Simulation summary

Compound & Symmetry & Theory & Bulk over shear modulus & Longitudinal sound speed [km/s] & Transverse sound speed [km/s] & Mean sound speed [km/s] & Debye temperature [K] & Minimum lattice thermal conductivity [W/(m K)] \\
\hline
cobalt borate phosphate & Cm & r²SCAN+U & 2.35 & 6.40 & 3.34 & 3.73 & 499 & 1.5 \\
BaTa4O11 & R32 & r²SCAN & 4.72 & 5.45 & 2.21 & 2.51 & 316 & 0.98 \\